| Compound | Case | Theory | Remark | Result |
|---|---|---|---|---|
| AlI2* → AlI* + I* on Al/Cu-terminated θ-CuAl2(101) | - | harmonic transition-state theory on RPBE//rev-vdW-DF2 | - | log10 of the rate constant of the forward reaction in s⁻¹ at 200 °C 9.4; log10 of the rate constant of the forward reaction in s⁻¹ at 300 °C 9.9; log10 of the rate constant of the forward reaction in s⁻¹ at 400 °C 10.3; 300 °C reverse rate constant per site at unit coverages, log10(k/s⁻¹) 7.1 |
| reaction Ru(acac)2(CO)2* → Ru(acac)2(CO)* + CO* on Al/Ru-terminated RuAl(110) | acac: acetylacetonate | harmonic transition-state theory on r2SCAN+rVV10//rev-vdW-DF2 | the same calculation in rev-vdW-DF2 missed its lab check on barriers; the slab's lower magnetic state isn't used | log10 of the rate constant of the forward reaction in s⁻¹ at 200 °C 7.6; log10 of the rate constant of the forward reaction in s⁻¹ at 300 °C 8.7; log10 of the rate constant of the forward reaction in s⁻¹ at 400 °C 9.5; 300 °C reverse rate constant per site at unit coverages, log10(k/s⁻¹) -4.2; log10 of the reaction probability per gas-surface collision at 300 °C 0.0 |
| reaction Ru(EtCp)(dmpd)* + H* → Ru(dmpd)* + EtCpH* on Ru(10-11) | EtCpH: 1-ethylcyclopentadiene, dmpd: 2,4-dimethylpentadienyl | harmonic transition-state theory on r2SCAN+rVV10//rev-vdW-DF2 | the same calculation in rev-vdW-DF2 missed its lab check on barriers; the path may rise further; only an estimate, as no saddle converged | log10 of the forward rate constant in site⁻¹ s⁻¹ at 200 °C and unit coverages -0.4; log10 of the forward rate constant in site⁻¹ s⁻¹ at 300 °C and unit coverages 2.2; log10 of the forward rate constant in site⁻¹ s⁻¹ at 400 °C and unit coverages 3.9; 300 °C reverse rate constant per site at unit coverages, log10(k/s⁻¹) -23.1 |
| Hf(NH3)Cl2(ads) → Hf(NH3)Cl(ads) + Cl(ads) on HfN(100) with mixed Hf/N termination | - | harmonic transition-state theory on optB88-vdW//rev-vdW-DF2 | the same calculation in rev-vdW-DF2 missed its lab check on barriers | log10 of the rate constant of the forward reaction in s⁻¹ at 200 °C 2.9; log10 of the rate constant of the forward reaction in s⁻¹ at 300 °C 4.6; log10 of the rate constant of the forward reaction in s⁻¹ at 400 °C 5.8 |
| surface reaction Ir(CH2CHCH2)(CO)3_ads → Ir(CH2CCH2)(CO)3_ads + H_ads on Ir(211) with 7.7 × 10¹⁴ cm⁻² of preadsorbed CO | 1.82 nm² cell | harmonic transition-state theory on rev-vdW-DF2 | this method missed its lab check on clean surfaces' barriers; an adsorbed state may be short-lived; it may split as it lands; may be too fast, as any rise to the separated fragments isn't counted | log10 of the rate constant of the forward reaction in s⁻¹ at 200 °C 13.0; log10 of the rate constant of the forward reaction in s⁻¹ at 300 °C 13.1; log10 of the rate constant of the forward reaction in s⁻¹ at 400 °C 13.1 |
| AlH(CH3)2* → Al(CH3)2* + H* on Al/Rh-terminated RhAl(110) with 3.0 preadsorbed CH2CHCH2 per nm² | 1.01 nm² cell | harmonic transition-state theory on RPBE//rev-vdW-DF2 | - | log10 of the rate constant of the forward reaction in s⁻¹ at 200 °C 11.9; log10 of the rate constant of the forward reaction in s⁻¹ at 300 °C 12.1; log10 of the rate constant of the forward reaction in s⁻¹ at 400 °C 12.2; 300 °C reverse rate constant per site at unit coverages, log10(k/s⁻¹) 10.1; log10(s_r) at 300 °C, with s_r the reactive sticking coefficient without blocking by the layer 0.0 |
| H transfer from adsorbed HCOOH to the surface, leaving adsorbed HCOO, on Rh(211) already bearing 1.7 MeCp ligands per square nanometer | 1.78 nm² cell | harmonic transition-state theory on rev-vdW-DF2 | this method missed its lab check on clean surfaces' barriers; the layer has a lower arrangement that the search missed | log10 of the rate constant of the forward reaction in s⁻¹ at 200 °C 12.0; log10 of the rate constant of the forward reaction in s⁻¹ at 300 °C 12.2; log10 of the rate constant of the forward reaction in s⁻¹ at 400 °C 12.4; 300 °C reverse rate constant per site at unit coverages, log10(k/s⁻¹) 3.1 |
| surface reaction CH3CH* → CH3C* + H* over η2-CuAl(001) (Al/Cu termination, b < c < a setting) | - | harmonic transition-state theory on r2SCAN+rVV10//rev-vdW-DF2 | the same calculation in rev-vdW-DF2 missed its lab check on barriers | log10 of the rate constant of the forward reaction in s⁻¹ at 200 °C -1.7; log10 of the rate constant of the forward reaction in s⁻¹ at 300 °C 1.0; log10 of the rate constant of the forward reaction in s⁻¹ at 400 °C 2.8; 300 °C reverse rate constant per site at unit coverages, log10(k/s⁻¹) 3.5 |
| C2H6* → C2H5* + H* on the Sc/Si-terminated ScSi(010) surface (lattice constants c < a < b) | - | harmonic transition-state theory on r2SCAN+rVV10//rev-vdW-DF2 | the same calculation in rev-vdW-DF2 missed its lab check on barriers | log10 of the rate constant of the forward reaction in s⁻¹ at 200 °C 1.0; log10 of the rate constant of the forward reaction in s⁻¹ at 300 °C 2.8; log10 of the rate constant of the forward reaction in s⁻¹ at 400 °C 4.1; 300 °C reverse rate constant per site at unit coverages, log10(k/s⁻¹) 1.9; log10 of the reaction probability per gas-surface collision at 300 °C -8.5 |
| CH3CH(CH3)CH3* → CH3CH(CH2)CH3* + H* on D0₂₃-ZrAl3(110), Al-terminated | - | harmonic transition-state theory on rev-vdW-DF2 | this method missed its lab check on barriers | log10 of the rate constant of the forward reaction in s⁻¹ at 200 °C -1.5; log10 of the rate constant of the forward reaction in s⁻¹ at 300 °C 0.8; log10 of the rate constant of the forward reaction in s⁻¹ at 400 °C 2.4; 300 °C reverse rate constant per site at unit coverages, log10(k/s⁻¹) 2.2; log10 of the reaction probability per gas-surface collision at 300 °C -11.4 |
| reaction TaHCp2(NH)* → TaHCp2* + NH* on N-terminated ε-TaN(10-11) | - | harmonic transition-state theory on r2SCAN+rVV10//rev-vdW-DF2 | the same calculation in rev-vdW-DF2 missed its lab check on barriers | log10 of the rate constant of the forward reaction in s⁻¹ at 200 °C 5.6; log10 of the rate constant of the forward reaction in s⁻¹ at 300 °C 7.0; log10 of the rate constant of the forward reaction in s⁻¹ at 400 °C 7.9 |
| surface step Ni(CH2CHCH2)2* → Ni(CH2CHCH2)(CH2CHCH)* + H* on the Ni termination of δ-Ni2Si(100) (cell axes b < a < c) covered beforehand with 2.9 N(CH3)2 per nm² | 1.05 nm² cell | harmonic transition-state theory on optB88-vdW//rev-vdW-DF2 | the same calculation in rev-vdW-DF2 missed its lab check on clean surfaces' barriers; the layer rearranges into a higher form than its reference, and a lower one may exist; an adsorbed state may be short-lived; may be too fast, as any rise to the separated fragments isn't counted | log10 of the rate constant of the forward reaction in s⁻¹ at 200 °C 4.4; log10 of the rate constant of the forward reaction in s⁻¹ at 300 °C 5.8; log10 of the rate constant of the forward reaction in s⁻¹ at 400 °C 6.9 |
| elementary step Mo(NH3)(CO)5* → Mo(NH2)(CO)5* + H* on β-Mo2N(001) (Mo/N termination) | - | harmonic transition-state theory on optB88-vdW//rev-vdW-DF2 | the same calculation in rev-vdW-DF2 missed its lab check on barriers; only an estimate, as no saddle converged | log10 of the rate constant of the forward reaction in s⁻¹ at 200 °C -9.0; log10 of the rate constant of the forward reaction in s⁻¹ at 300 °C -5.1; log10 of the rate constant of the forward reaction in s⁻¹ at 400 °C -2.4; 300 °C reverse rate constant per site at unit coverages, log10(k/s⁻¹) -4.3 |
| the reaction Ni(CH3N(CH3)CH2CHN(CH3)CH3)* → Ni* + CH3N(CH3)CH2CHN(CH3)CH3* on Al-terminated NiAl(100) | - | harmonic transition-state theory on RPBE//rev-vdW-DF2 | - | log10 of the rate constant of the forward reaction in s⁻¹ at 200 °C 0.6; log10 of the rate constant of the forward reaction in s⁻¹ at 300 °C 2.7; log10 of the rate constant of the forward reaction in s⁻¹ at 400 °C 4.2; 300 °C reverse rate constant per site at unit coverages, log10(k/s⁻¹) 3.6 |
| the reaction SiHBr2* → SiBr2* + H* on Si-terminated HfSi(210) (axes b < c < a) | - | harmonic transition-state theory on RPBE//rev-vdW-DF2 | - | log10 of the rate constant of the forward reaction in s⁻¹ at 200 °C 4.4; log10 of the rate constant of the forward reaction in s⁻¹ at 300 °C 6.0; log10 of the rate constant of the forward reaction in s⁻¹ at 400 °C 7.1; 300 °C reverse rate constant per site at unit coverages, log10(k/s⁻¹) 7.8 |
| reaction Ti(C6H6)2* → Ti(C6H6)* + C6H6* on Si-terminated C54-TiSi2(111) precovered with 1.7 C6H6 per nm² | 1.82 nm² cell | harmonic transition-state theory on RPBE//rev-vdW-DF2 | the path may rise further; only an estimate, as no saddle converged; may be too fast, as any rise to the separated fragments isn't counted; the reactant is unbound in this method, so this means little | log10 of the rate constant of the forward reaction in s⁻¹ at 200 °C 5.5; log10 of the rate constant of the forward reaction in s⁻¹ at 300 °C 6.9; log10 of the rate constant of the forward reaction in s⁻¹ at 400 °C 7.9 |
| dissociation of adsorbed SiHCl3 into adsorbed SiHCl2 and adsorbed Cl on the Si-terminated (111) surface of CoSi2 precovered with 3.4 ethylcyclopentadienyl (EtCp) per nm² | 1.49 nm² cell | harmonic transition-state theory on rev-vdW-DF2 | this method missed its lab check on clean surfaces' barriers; the layer has a lower arrangement that the search missed; the barrier may be too high, as the path starts above the reactants' lowest state; the barrier may be too low, as DFT didn't follow the whole path | log10 of the rate constant of the forward reaction in s⁻¹ at 200 °C -6.7; log10 of the rate constant of the forward reaction in s⁻¹ at 300 °C -3.3; log10 of the rate constant of the forward reaction in s⁻¹ at 400 °C -0.8; log10(s_r) at 300 °C, with s_r the reactive sticking coefficient without blocking by the layer -16.0 |
| the reaction CH3CH2I* → C2H5* + I* on Mo(110) precovered with 1.7 C6H6 per nm² | 1.75 nm² cell | harmonic transition-state theory on optB88-vdW//rev-vdW-DF2 | the same calculation in rev-vdW-DF2 missed its lab check on clean surfaces' barriers; further bonds break past the saddle | log10 of the rate constant of the forward reaction in s⁻¹ at 200 °C 13.0; log10 of the rate constant of the forward reaction in s⁻¹ at 300 °C 12.9; log10 of the rate constant of the forward reaction in s⁻¹ at 400 °C 12.8; 300 °C reverse rate constant per site at unit coverages, log10(k/s⁻¹) -3.5 |
| SiH3N(CH3)2* → N(CH3)2* + SiH3* on the (111) face of NiSi, Ni/Si-terminated, with 1.9 acac nm⁻² preadsorbed | 1.54 nm² cell, acac: acetylacetonate | harmonic transition-state theory on rev-vdW-DF2 | this method missed its lab check on clean surfaces' barriers; an adsorbed state may be short-lived; no saddle, and the path may rise further; may be too fast, as any rise to the separated fragments isn't counted | log10 of the rate constant of the forward reaction in s⁻¹ at 200 °C 5.2; log10 of the rate constant of the forward reaction in s⁻¹ at 300 °C 6.1; log10 of the rate constant of the forward reaction in s⁻¹ at 400 °C 6.8 |
| the reaction Pt(C2H5)F5* → Pt(C2H4)F5* + H* on Pt(111) | - | harmonic transition-state theory on optB88-vdW//rev-vdW-DF2 | the same calculation in rev-vdW-DF2 missed its lab check on barriers; further bonds break past the saddle | log10 of the rate constant of the forward reaction in s⁻¹ at 200 °C 1.9; log10 of the rate constant of the forward reaction in s⁻¹ at 300 °C 3.7; log10 of the rate constant of the forward reaction in s⁻¹ at 400 °C 5.0; 300 °C reverse rate constant per site at unit coverages, log10(k/s⁻¹) 6.4 |
| the reaction WF6* → WF5* + F* on Si-terminated tetragonal WSi2(112) precovered with 3.2 N(CH3)2 per nm² | 1.24 nm² cell | harmonic transition-state theory on rev-vdW-DF2 | this method missed its lab check on clean surfaces' barriers; may be too fast, as any rise to the separated fragments isn't counted | log10 of the rate constant of the forward reaction in s⁻¹ at 200 °C 9.0; log10 of the rate constant of the forward reaction in s⁻¹ at 300 °C 9.6; log10 of the rate constant of the forward reaction in s⁻¹ at 400 °C 9.9 |
| reaction AlCl3* → AlCl2* + Cl* on Al-terminated γ-TiAl(110) precovered with 8.8 Cl per nm² | 1.37 nm² cell | harmonic transition-state theory on rev-vdW-DF2 | this method missed its lab check on clean surfaces' barriers; the surface itself rearranges; the layer rearranges into a higher form than its reference, and a lower one may exist; an adsorbed state may be short-lived; the layer has a lower arrangement that the search missed; the search may have missed a lower arrangement of the layer; may include a further rebuilding of the surface; the layer is metastable; only an estimate, as no saddle converged; may be too fast, as any rise to the separated fragments isn't counted | log10 of the rate constant of the forward reaction in s⁻¹ at 200 °C 0.1; log10 of the rate constant of the forward reaction in s⁻¹ at 300 °C 2.3; log10 of the rate constant of the forward reaction in s⁻¹ at 400 °C 3.9 |
| SiH3N(CH3)2* splitting into N(CH3)2* and SiH3* on the (112) facet of tetragonal MoSi2, Si-terminated, with 2.4 (CH3)3CN per nm² preadsorbed | 1.65 nm² cell | harmonic transition-state theory on rev-vdW-DF2 | this method missed its lab check on clean surfaces' barriers; DFT didn't follow the whole path; may be too fast, as any rise to the separated fragments isn't counted | log10 of the rate constant of the forward reaction in s⁻¹ at 200 °C -3.2; log10 of the rate constant of the forward reaction in s⁻¹ at 300 °C -0.9; log10 of the rate constant of the forward reaction in s⁻¹ at 400 °C 0.7; log10(s_r) at 300 °C, with s_r the reactive sticking coefficient without blocking by the layer -14.1 |
| the reaction AlH3(N(CH3)3)* → AlH2(N(CH3)3)* + H* on Al-terminated Al3Ta(110) precovered with 7.2 CH3 per nm² | 1.4 nm² cell | harmonic transition-state theory on RPBE//rev-vdW-DF2 | an adsorbed state may be short-lived; the layer has a lower arrangement that the search missed; only an estimate, as no saddle converged; may be too fast, as any rise to the separated fragments isn't counted; the reactant is unbound in this method, so this means little | log10 of the rate constant of the forward reaction in s⁻¹ at 200 °C 11.7; log10 of the rate constant of the forward reaction in s⁻¹ at 300 °C 11.9; log10 of the rate constant of the forward reaction in s⁻¹ at 400 °C 12.0 |
| SiH3N(CH3)2(ads) → N(CH3)2(ads) + SiH3(ads) on NbSi2(10-12) (Si termination, F precoverage 16.3 nm⁻²) | 1.53 nm² cell | harmonic transition-state theory on r2SCAN+rVV10//rev-vdW-DF2 | the same calculation in rev-vdW-DF2 missed its lab check on clean surfaces' barriers; the surface itself rearranges; it may split as it lands; the layer has a lower arrangement that the search missed; a structure isn't fully relaxed; the layer rearranges into a higher form than its reference, and a lower one may exist; may include a further rebuilding of the surface; the barrier may be too low, as DFT didn't follow the whole path; may be too fast, as any rise to the separated fragments isn't counted | log10 of the rate constant of the forward reaction in s⁻¹ at 200 °C -9.0; log10 of the rate constant of the forward reaction in s⁻¹ at 300 °C -5.3; log10 of the rate constant of the forward reaction in s⁻¹ at 400 °C -2.7 |
| transfer of CO from adsorbed Co(CO) to the Co(0001) surface, leaving a Co adatom | - | harmonic transition-state theory on RPBE//rev-vdW-DF2 | a ligand is bound by another atom than usual | log10 of the rate constant of the forward reaction in s⁻¹ at 200 °C 13.0; log10 of the rate constant of the forward reaction in s⁻¹ at 300 °C 12.9; log10 of the rate constant of the forward reaction in s⁻¹ at 400 °C 12.9 |
| adsorbed Si2Cl6 → adsorbed SiCl2SiCl3 + adsorbed Cl on Co/Si-terminated CoSi(100) bearing 2.6 Me-amd ligands per nm² | 1.56 nm² cell, Me-amd: N,N'-dimethylacetamidinate | harmonic transition-state theory on optB88-vdW//rev-vdW-DF2 | the same calculation in rev-vdW-DF2 missed its lab check on clean surfaces' barriers; the saddle has no imaginary mode on a rigid slab; may be too fast, as any rise to the separated fragments isn't counted | log10 of the rate constant of the forward reaction in s⁻¹ at 200 °C 11.8; log10 of the rate constant of the forward reaction in s⁻¹ at 300 °C 12.0; log10 of the rate constant of the forward reaction in s⁻¹ at 400 °C 12.1; log10(s_r) at 300 °C, with s_r the reactive sticking coefficient without blocking by the layer 0.0 |